DFT results

r2SCAN gives O4 Sc4 Ti1 [I4/m] a resistivity at 300 K of 95.6 μΩ cm. r2SCAN predicts that In1 Sc1 [P4/mmm] has a resistivity at 300 K of 20.1 μΩ cm. r2SCAN predicts that Al1 Cu2 Ti1 [F-43m] has a resistivity at 300 K of 30.7 μΩ cm. PBEsol predicts that Ge1 Ni1 Pt1 Si1 [Pmc2₁] has a resistivity at 300 K of 16.8 μΩ cm. PBEsol predicts that LaTi2Ge4 [I4/mmm] has a resistivity at 300 K of 47.4 μΩ cm. r2SCAN gives Ir1 Rh2 [Immm] a resistivity at 300 K of 6.7 μΩ cm. PBEsol gives In1 Mg3 Pd2 [P4/mmm] a resistivity at 300 K of 6.2 μΩ cm. r2SCAN gives N1 S3 Y4 [I4/mmm] a resistivity at 300 K of 36.3 μΩ cm. r2SCAN predicts that Au1 Ca4 Zn1 [P4/mmm] has a resistivity at 300 K of 18.9 μΩ cm. PBEsol gives Ni1 Pt2 Ta1 [I-4m2] a resistivity at 300 K of 12.0 μΩ cm. r2SCAN gives SrAg [Pm-3m] (on the lattice of SrMg) a resistivity at 300 K of 46.7 μΩ cm. r2SCAN predicts that Hf2 Pt1 V3 [R-3m] has a resistivity at 300 K of 47.1 μΩ cm. r2SCAN predicts that Ga1 N2 Si1 V4 [P-6m2] (remark: doubtful) has a resistivity at 300 K of 72.6 μΩ cm. PBEsol gives ordered Hf₀.₂₅Ti₀.₇₅N [Pm-3m] a resistivity at 300 K of 16.9 μΩ cm. r2SCAN gives ordered RuGa₀.₅Al₀.₅ [P4/mmm] a resistivity at 300 K of 8.7 μΩ cm. PBEsol gives Ir1 Ru1 Si2 Zr1 [I-4m2] a resistivity at 300 K of 22.7 μΩ cm. Experiment gives Pt (Fm-3m) a resistivity of 10.5 μΩ cm (bulk). r2SCAN gives Pt [Fm-3m] a resistivity at 300 K of 10.1 μΩ cm. r2SCAN predicts that V2NiSi2 [P4/mbm] has a resistivity at 300 K of 101.1 μΩ cm. r2SCAN gives Ir1 Mo2 Rh1 [I4/mmm] a resistivity at 300 K of 7.3 μΩ cm. PBEsol predicts that Au1 Cu1 Ge2 Sc2 [P3m1] (remark: doubtful) has a resistivity at 300 K of 44.4 μΩ cm. Measurements on NiGe (Pnma) find a resistivity of 15 μΩ cm (film). PBEsol predicts that orthorhombic NiGe (+3% [010] uniaxial strain, lateral dimensions fixed) has a resistivity at 300 K of 11.3 μΩ cm. PBEsol gives Au1 Ba1 Sr1 Zn1 [R3m] a resistivity at 300 K of 41.3 μΩ cm. r2SCAN predicts that Ag1 Zn6 Zr2 [P6/mmm] has a resistivity at 300 K of 62.7 μΩ cm. PBEsol gives Mo2 Nb1 W1 [F-43m] a resistivity at 300 K of 5.8 μΩ cm.